First-principles data

- InScO₃ (P2/m): SevenNet-0 (machine-learned potential) compression modulus 130 GPa